formula	space group	system	functional	remark	result
Ag2Cu4Al	R3m	-	optB88-vdW	-	D(E) averaged from about 0.2 eV below to about 0.2 eV above E_F 0.292 states/eV per atom
VSn2TaSe8	P2/m	antimony-for-selenium substitution (next to 1 Sn and 2 Ta), 1 in 16	r2SCAN+D3(BJ)	-	mean dopant-site bond length (CN = 3) 2.769 Å; ΔV_atom/V_atom 4.159 %
Y2CoZn	P4/mmm	-	BLYP	-	net spin moment 0.1 μ_B/atom
ordered Mg0.5Cd1.5Sc3Ag	I4mm	-	MACE-MPA-0 (machine-learned potential)	-	bulk modulus 63 GPa
NaAlSi	P4/nmm	gallium-for-silicon substitution, 1 in 8	BLYP	doubtful: it includes the strain energy of another functional's geometry	substitution energy 0.0 eV
CsRb3Au4	R-3m	-	PBEsol	-	minimum optical phonon frequency ω_min at the Γ point (imaginary modes negative) 25.21 1/cm
Mg2Sc4SnSi3	Amm2	-	r2SCAN	-	R(589 nm) 52.62 %; refractive index at 589 nm 3.224; extinction coefficient at 589 nm 3.062; refractive index at 193 nm 1.397; extinction coefficient at 193 nm 2.391
RuAl6Si2	P-62m	(10-10) surface, 5.8 Å film	r2SCAN+SOC	-	work function φ 4.0 eV
UWC2	Pnma	(010) surface, 8.0 Å film	PBEsol+SOC	-	work function φ 3.5 eV
Y4CSeS2	P2/m	Br substituting for S (site 2 of 2), 1 in 8	LDA	doubtful: it includes the strain energy of another functional's geometry	substitution energy 0.8 eV
Na2TiO3	-	(001)-oriented slab, about 8 Å thick, with Ag for the outermost Na	HSE06	-	calculated minimum direct band gap 3.907 eV
TiNi3Si8	R-3m	-	MACE-MPA-0 (machine-learned potential)	-	Hill shear modulus 54.96 GPa; Hill-averaged Young's modulus 146.0 GPa; c11 212.4 GPa; c12 109.7 GPa; c13 103.1 GPa; c33 217.9 GPa